DFT results

Mg7Be16N15 (space group P-1, #2) by SCAN → average volume per atom 7.5 A^3/atom
Sr9In2As6Te3 (space group Pmmn, #59) by r2SCAN+rVV10 → average volume per atom 32.2 A^3/atom